Computed values

When one Ar atom in SiO2 (amorphous) (at the migration bottleneck of one glass model, inside a ring with 7 Si and 7 O members, centred 2.08 Å from the nearest atom before gas insertion, tightest contact 2.70 Å from guest Ar to host O) is calculated with rev-vdW-DF2 on r2SCAN+rVV10 geometries (remark: not checked against measurements; a learned potential made the glass), the percolation barrier for permeation through the glass, measured from the free gas is 1.05 eV and the energy barrier for diffusion along the easiest path through the glass (highest point minus lowest-energy site) is 1.24 eV. When one NH3 molecule in organosilicate glass (SiCOH) with two methyl groups to three Si (modelled as Si27C18O45H54) (at one cell's bottleneck, centred 1.89 Å from the nearest atom of the undisturbed glass, closest contact H to H 1.87 Å) is calculated with rev-vdW-DF2 on r2SCAN+rVV10 geometries (remark: not checked against measurements; the glass is a bond-switching model; a lower path may be missing), the percolation barrier for permeation through the glass, measured from the free gas is 0.48 eV and the energy barrier for diffusion along the easiest path through the glass (highest point minus lowest-energy site) is 0.79 eV.